Calculated properties

We ran r2SCAN+rVV10 on CuBiBa2Se4 [Amm2] and found that its volume is 29.1 Å³/atom.
We ran DFT (PBEsol) on BiGaV14 [F23] and found that its volume is 13.7 Å³/atom.
We ran optB86b-vdW on BaPbAu4S4 [C2] and found that its density is 8.20 g/cm³ and its energy above competing phases is 20 meV/atom.
When ZnCdPt2 [P4/mmm] is calculated with r2SCAN meta-GGA, the bulk modulus is 176 GPa.
We ran r2SCAN meta-GGA on LiCu3ZrS4 [P-43m] and found that its formation energy is -0.94 eV/atom.
We ran r2SCAN+rVV10 on hexagonal LaBr3 [P63/m] and found that its density is 5.08 g/cm³, its energy above competing phases is -267 meV/atom and its cohesive energy is 4.47 eV/atom. In the lab, it shows a density of 5.1 g/cm³ and a cohesive energy of 4.32 eV per atom (heats of formation).
We ran r2SCAN+rVV10 on La2LiSbN4 [P21/m] and found that its formation energy is -0.92 eV/atom.
We ran DFT (PBE) on Ir2KB2 [I4/mmm] and found that its magnetic moment is 0.00 μB/atom.
We ran PBE0 on Ta2SrRb2O7 [I4/mmm] and found that its formation energy is -2.82 eV/atom.
We ran r2SCAN+rVV10 on TaBaO2F3 [P21] and found that its volume is 14.5 Å³/atom.
When fluorite-type YbF2 is calculated with r2SCAN meta-GGA, the theoretical band gap is 0.00 eV.
When GePO2F5 [C2] is calculated with an optimally tuned hybrid (PBE-based), the tuned share of exact exchange at short range is 43.0 % and the spread of the Wannier function that it's tuned on is 0.54 Å².
We ran r2SCAN0 on TaTlF6 [Fm-3m] and found that its volume is 26.3 Å³/atom.
We ran r2SCAN meta-GGA on V3Cr2Al2C3 [R-3m] and found that its formation energy is -0.41 eV/atom.
When YPdBr6 [P-1] is calculated with r2SCAN+rVV10, the volume is 28.4 Å³/atom.
We ran r2SCAN meta-GGA on elpasolite CeNaCs2Br6 and found that its theoretical band gap is 1.17 eV.